compound, space group, system, functional, remark, result, measured
1T-titanium diselenide, -, (0001) plane strained biaxially by -2.4%, LDA, without LO-TO splitting, highest phonon wavenumber at q = 0 (without LO–TO splitting) 328 cm^-1, -
BiVO4 (BVO), "P4/nbm, tetragonal", (001) plane strained biaxially by +2%, WC, -, calculated min. direct gap 1.471 eV, -
CsCl-type RbI, Pm-3m, -, B3LYP, -, calculated min. direct gap 4.973 eV, "RbI (rocksalt, Fm-3m): band gap 6.1 eV"
IrNiCu, "P3m1, trigonal", -, PBE, -, density ρ 13.65 g/cm³; mean NN distance 2.543 Å; a 2.652 Å; c-axis lattice parameter 6.284 Å; average distance from the Ir site to its 12 nearest neighbors 2.640 Å, -
InGaAs2, "R3m, rhombohedral", same cell size and shape as InGaP2, PBEsol, -, lowest Γ-point phonon frequency excluding acoustic modes (imaginary reported as negative) 30.81 cm^-1, -
L11 CoPt, R-3m, -, PBE, -, ΔHf 0.0 eV per atom, CoPt (P4/mmm): formation enthalpy -26.8 kJ/mol (ordered)
MnPdNi2, "P4mm, tetragonal", -, PBE, -, net spin moment 1.3 μB per atom, -
FeMn3, "Pmmm, orthorhombic", -, WC, doubtful, atomic volume 10 Å^3/atom, -